Calculated properties

Crystal, Space group, Case, Theory, Remark, Highest optical phonon frequency at Γ [cm^-1]
ScRh3, Pm-3m, -, PBEsol, without LO-TO splitting, 248
monoclinic Ga3AlNAs3, Pm, +1% (001) biaxial strain, LDA, without LO-TO splitting, 512